Task: estimate the r2SCAN meta-GGA result for ScTcSn4 (space group I4/mcm).
Answer: average volume per atom 22 A^3/atom

Task: estimate the r2SCAN meta-GGA result for ZrAl3-type Pd3In (space group I4/mmm).
Answer: average volume per atom 16 A^3/atom

Task: estimate the r2SCAN meta-GGA result for Ni7As (space group Fm-3m).
Answer: average volume per atom 11 A^3/atom

Q: What does r2SCAN meta-GGA give for CsMgScSe3 (space group Cmcm)?
A: The average volume per atom is 30 A^3/atom.

Q: What does r2SCAN+rVV10 give for Li2MgF4 (space group P4122)?
A: The average volume per atom is 10 A^3/atom.

Task: estimate the r2SCAN meta-GGA result for YZr3Ir2 (space group Pmc21).
Answer: average volume per atom 21 A^3/atom

Task: estimate the r2SCAN+rVV10 result for Ba3TaAs3O (space group Pnma).
Answer: average volume per atom 32 A^3/atom

Q: What does r2SCAN+rVV10 give for Rb2PtSb (space group Cmcm)?
A: The average volume per atom is 34 A^3/atom.